Q: What does DFT (r2SCAN) give for SnTa3S6 (space group No. 193)?
A: The electron phonon coupling lambda is 0.38, the three lowest branches share of lambda is 3 %, the superconducting temperature is 0.18 K, the superconducting temperature anisotropic is 0.19 K, the superconducting temperature by McMillan's formula is 0.21 K and the superconducting temperature by Allen and Dynes formula is 0.21 K.

Task: estimate the DFT (r2SCAN) result for SrSn (space group No. 63).
Answer: electron phonon coupling lambda 0.25, three lowest branches share of lambda 34 %, superconducting temperature 0.00 K, superconducting temperature anisotropic 0.00 K, Sommerfeld coefficient with phonon enhancement 2.0 mJ/(K² mol of formula units) and states of both spins at Fermi level 0.34 per eV per atom